- InGaZnO<sub>4</sub> in the amorphous state, Ga atom (bonded to 4 O; 2.36 Å from the defect) at an O vacancy (charge +2; the missing O was bonded to 1 In, 1 Ga and 1 Zn; nearest metals In at 2.1 Å, Zn at 2.2 Å, Ga at 2.4 Å, Zn at 2.9 Å and Zn at 3.0 Å): DFT-r2SCAN (remark: not checked against measurements; a learned potential made the glass; without the cell's charged background, about 0.2 eV higher per unit of positive charge; with the core hole its sign may differ) initial-state Ga 1s binding-energy shift (relative to its element's mean in the defect-free film) 0.03 eV, initial-state Ga 1s binding-energy shift (relative to the same atom without the defect) 0.23 eV